First-principles data

| Compound | Space group | Case | Method | Remark | Result |
|---|---|---|---|---|---|
| tetragonal Cu₇Co₂Fe₃ | P4̄m2 | - | PBE | - | density of states within about 0.4 eV of the Fermi energy 0.878 states/eV per atom; spin polarization near the Fermi level -62.76 %; largest local magnetic moment (spin contribution) 2.640 μB |
| AlTi₃C₂ MAX phase | - | - | r²SCAN+rVV10 | - | density of states within about 0.4 eV of the Fermi energy 0.297 states/eV per atom |
| trigonal Hf₃NbSe₂Te₆ | P3m1 | - | rev-vdW-DF2 | - | density of states within about 0.4 eV of the Fermi energy 0.495 states/eV per atom |
| orthorhombic V₂Ta₂GeSi₇ | Imm2 | - | LDA | - | density of states within about 0.4 eV of the Fermi energy 0.368 states/eV per atom |
| GaAl5PAs5 | P3m1 | -2.25% biaxial strain in the (0001) plane, other dimensions held | PBE | - | density of states within about 0.4 eV of the Fermi energy 0.269 states/eV per atom; E(ε) − E(0) 11.93 meV atom⁻¹; average in-plane stress (tensile positive) -4.736 GPa |
| ReTiMo2Te8 | Pmm2 | +1.12% shear strain between [100] and [010] | rVV10 | - | density of states within about 0.4 eV of the Fermi energy 0.603 states/eV per atom; E(ε) − E(0) 0.379 meV atom⁻¹; τ 0.177 GPa |
| Ge3Si3C2 | Pmm2 | +3.6% biaxial strain in the (001) plane | AM05 | - | density of states within about 0.4 eV of the Fermi energy 0.121 states/eV per atom |
| hexagonal Zr₃Si₃P₈ | P6̄ | P = 20 GPa | PBEsol | - | density of states within about 0.4 eV of the Fermi energy 0.360 states/eV per atom |
| rhombohedral Mo₆SbS₈ | R3̄ | +4.5% (0001) biaxial strain | r2SCAN | - | density of states within about 0.4 eV of the Fermi energy 0.457 states/eV per atom; E(ε) − E(0) 26.75 meV atom⁻¹; average in-plane stress (tensile positive) 4.539 GPa |
| Ta5HfN6 | P-62m | - | optB86b-vdW | - | density of states within about 0.4 eV of the Fermi energy 0.134 states/eV per atom |
| cubic Fe₃O₄ | Fd3̄m | P = 8 GPa | PBEsol | doubtful | density of states within about 0.4 eV of the Fermi energy 0.507 states/eV per atom; spin polarization near the Fermi level -56.01 % |
| Fe2MnNi9 | Cmmm | - | PBEsol | - | density of states within about 0.4 eV of the Fermi energy 0.827 states/eV per atom; spin polarization near the Fermi level -34.17 %; largest local magnetic moment (spin contribution) 3.231 μB |
| orthorhombic Mo₃TaSe₈ | Imm2 | +0.5% (010) biaxial strain | GFN1-xTB (tight binding) | - | density of states within about 0.4 eV of the Fermi energy 0.310 states/eV per atom; E(ε) − E(0) 0.516 meV atom⁻¹; average in-plane stress (tensile positive) 0.812 GPa |
| NbWV2S8 | P-6m2 | no spin | PBE+D3(BJ) | doubtful | density of states within about 0.4 eV of the Fermi energy 0.554 states/eV per atom |
| tetragonal Ni₉PtFe₂ | P4/mmm | uniaxially strained by +2% along [100] | PBE | - | density of states within about 0.4 eV of the Fermi energy 1.096 states/eV per atom; spin polarization near the Fermi level -54.59 %; largest local magnetic moment (spin contribution) 2.899 μB; E(ε) − E(0) 2.262 meV atom⁻¹; uniaxial tensile stress (negative in compression) 3.180 GPa |
| orthorhombic PdSbI | Pca2₁ | -4.5% (001) biaxial strain | rev-vdW-DF2 | - | density of states within about 0.4 eV of the Fermi energy 0.516 states/eV per atom; E(ε) − E(0) 24.74 meV atom⁻¹; average in-plane stress (tensile positive) -3.315 GPa |
| orthorhombic Al₄TaTi | Imma | - | PBE | - | density of states within about 0.4 eV of the Fermi energy 0.479 states/eV per atom |
| Ta3MoS7Se | P3m1 | - | r²SCAN+SOC | doubtful | density of states within about 0.4 eV of the Fermi energy 0.442 states/eV per atom |
| trigonal In₂HgAg₂S₅ | P3m1 | - | optB88-vdW | doubtful | density of states within about 0.4 eV of the Fermi energy 0.384 states/eV per atom |
| monoclinic IrRuSr₄O₈ | C2/m | -3% biaxial strain in (010), no Poisson relaxation | PBEsol | - | density of states within about 0.4 eV of the Fermi energy 0.420 states/eV per atom; spin polarization near the Fermi level -0.60 %; average in-plane stress (tensile positive) -11.78 GPa |
| trigonal Sn₂Si₆C₇Ge | P3m1 | -3% (0001) biaxial strain | PBEsol | - | density of states within about 0.4 eV of the Fermi energy 0.153 states/eV per atom; E(ε) − E(0) 1.997 meV atom⁻¹; average in-plane stress (tensile positive) -1.051 GPa |
| monoclinic Pt₄B₃ | C2/c | - | PBE+rVV10L | - | density of states within about 0.4 eV of the Fermi energy 0.230 states/eV per atom |
| CoAg | Amm2 | - | LDA | - | density of states within about 0.4 eV of the Fermi energy 1.272 states/eV per atom; spin polarization near the Fermi level -73.80 %; largest local magnetic moment (spin contribution) 1.722 μB |
| CoNi3Si8 | Pm-3m | +1.6% biaxial strain in the (110) plane | PBEsol | doubtful | density of states within about 0.4 eV of the Fermi energy 0.189 states/eV per atom |